Computed values

Bi2Pt3S2 [I213, No. 199], (310) slab / r2SCAN / surface energy per unit area: 0.70 J/m²
La2IrPd3Ge4 [P-4m2], (103) surface / r2SCAN / surface energy per unit area: 0.98 J/m²
Mg4TeSe2S [P-4m2], (201) surface / r2SCAN / surface energy per unit area: 0.60 J/m²
K3SbTe3 [P213, No. 198], (210) slab / r2SCAN+rVV10 / surface energy per unit area: 0.31 J/m²